Formula; Space group; Method; Remark; Energy of mixing ΔE_mix (reference states: BiYO3 and BiLuO3, both in space group P3m1) [meV per atom]
trigonal Bi3YLu2O9; #157; SCAN; doubtful: it includes the strain energy of another functional's geometry; 0.914